When Ni substituting for Zn in ordered Mg0.5Zn0.5O (R3m) (site fraction 1/7) is calculated with r2SCAN, the total spin moment per cell is 2 μB and the largest local magnetic moment (spin contribution) is 1.675 μB.
We ran r2SCAN+rVV10 on Zr substituting for Ca in C15 CaAl2 (6.25% Zr doping) and found that its N(E) within ~0.4 eV of E_F is 0.438 states/eV per atom.
We ran SevenNet-0 (machine-learned potential) on neutral interstitial O in RhO2 (P4_2/mnm) (supercell size: 24 atoms, chemical potential limit: O-rich) and found that its energy of formation is 1.87 eV.
We ran SevenNet-0 (machine-learned potential) on monoclinic Li2ZrO3 (C2/c) and found that its volume per atom is 10.5 Å³ per atom.
We ran r2SCAN on a sheet of Hf3TaS3Se5 and found that its vacuum work function is 5.08 eV.
When Sb substituting for Sn in SnSiGe2 (P3m1) (25% Sb) is calculated with revTPSS (remark: doubtful), the N(E) within ~0.4 eV of E_F is 0.235 states/eV per atom.
When a neutral O vacancy in Sc2O2S (P63/mmc) (30-atom cell, from the pure elements) is calculated with MACE-MPA-0 (machine-learned potential), the energy of formation is 5.80 eV.
We ran PBE on the (100) facet of TiSiO4 (Cmmm) (6.2 Å slab) and found that its electron affinity is 4.56 eV.
When NbW (Pm-3m) is calculated with PBE, the N(E) within ~0.4 eV of E_F is 0.687 states/eV per atom, the VRH shear modulus G is 80.92 GPa, the aggregate Young's modulus Y (VRH) is 217.8 GPa, the ΔH_mix from the Im-3m end members Nb and W is -43.03 meV atom⁻¹, the isotropic Poisson ratio (VRH) is 0.346 and the polycrystalline longitudinal sound velocity is 5.029 km/s.
We ran rigid-ion Morse (force field) on Sn4SiGe3O16 (Immm) and found that its bulk modulus B_0 is 250 GPa.
When a sheet of CaAsTe3 (R-3) (2-layer-thick film) is calculated with HSE06@PBE, the E_vac − E_VBM is 5.90 eV.
When Al substituting for Cd (site 2 of 2) in Cd2MgZnTe4 (I-4) (1 in 8) is calculated with MACE-MPA-0+D3(BJ) (machine-learned potential), the ΔE_sub is 0.53 eV.
When a sheet of In2GaSe2S (Cm) (2-layer-thick film) is calculated with PBE+D3(BJ), the cleavage energy E_cl is 0.30 J/m².
In the lab, Si3N4 (amorphous) shows an electron affinity of 2 eV. When the (0001) surface of beta-Si3N4 (P63/m) (7.3 Å film) is calculated with LDA, the electron affinity is 4.22 eV.
In experiments on ZrO2 (phase not stated), the Poisson's ratio is 0.31 (298 K), the longitudinal speed of sound is 7020 m/s (ceramic, sample density 5.70 g/cm3) and the transverse speed of sound is 3660 m/s (ceramic, sample density 5.70 g/cm3). We ran rigid-ion Morse (force field) on anatase-type ZrO2 (I41/amd) and found that its elastic modulus C44 is 32.30 GPa, its isotropic Poisson ratio (VRH) is 0.346, its polycrystalline longitudinal sound velocity is 7.829 km/s, its polycrystalline shear wave velocity is 3.801 km/s and its Debye temperature from elastic wave velocities is 524.5 K.
We ran r2SCAN on the (11-20) surface of NbTaC (P3m1) (4.7 Å film) and found that its vacuum work function is 3.50 eV.
As measured, LuN (Fm-3m) has a = 4.766 Å (rock-salt) and a density of 11.6 g/cm³. We ran PBE on LuN (Fm-3m) and found that its lattice parameter a is 4.752 Å, its ρ is 11.70 g/cm^3, its mean nearest-neighbour distance is 2.376 Å and its shortest interatomic distance is 2.376 Å.
When Cs2MnH3F3 (Fmm2) is calculated with PET-OMat-S+D3(BJ) (machine-learned potential), the Debye temperature from elastic wave velocities is 151.7 K.
We ran PBE+D3(BJ) on a sheet of Sn2SSe3 (Cm) (1 layer) (remark: doubtful) and found that its electron affinity is 5.18 eV.
When a sheet of Zn2PBr is calculated with revPBE+D3(BJ) (remark: doubtful), the electron affinity is 3.75 eV.
We ran PBE+D3(BJ) on Cs4Si2As3P (Cm) and found that its electron effective mass is 0.56 m₀.
We ran MACE-MPA-0 (machine-learned potential) on CoNiAlAs (Pmc2_1) and found that its ΔH_f is -0.34 eV per atom.
We ran HSE06 on a sheet of YScCl6 (R3) (thickness 1 layer) and found that its calculated E_g (direct) is 5.747 eV.
When Sr2MgReO6 (Fm-3m) is calculated with PW91, the largest local magnetic moment (spin contribution) is 0.574 μB.
We ran HSE06 on Cd6S3TeSe2 (P31m) and found that its calculated band-gap energy is 1.43 eV.
When neutral O at an interstitial site in ordered In0.75Ga0.25N (P6_3mc) (32 atoms per supercell) is calculated with LDA, the largest displacement of a host atom is 0.577 Å.
When Cl substituting for S (site 1 of 3) in Cd4ZnS3Se2 (Cm) (site fraction 1/9) is calculated with HSE06 (remark: doubtful), the total spin moment per cell is 0.000 μB and the largest local magnetic moment (spin contribution) is 0.000 μB.
We ran PBEsol on Ru2NiCu (R-3m) and found that its ΔH_f is 0.23 eV per atom.
When the (110) surface of RhCoAl2 (P4/mmm) (4.2 Å film) is calculated with WC (remark: doubtful: it includes the strain energy of another functional's geometry), the specific surface energy is 2.39 J/m².
When the (100) facet of InGaAl2N4 (I-4) (9.1 Å slab) is calculated with r2SCAN+D3(BJ)-ATM, the electron affinity is 4.33 eV.
When Mg4ZnHg3Se2Te6 (Cm) is calculated with PBEsol+D3(BJ) (remark: doubtful: it includes the strain energy of another functional's geometry), the formation energy referenced to the Pmm2 phases of Mg2Hg2SeTe3 and Mg2Zn2SeTe3 is 0.213 meV atom⁻¹.
When the (100) surface of CaMnSi (P4/nmm) (7.9 Å film) is calculated with PBE, the vacuum work function is 3.30 eV.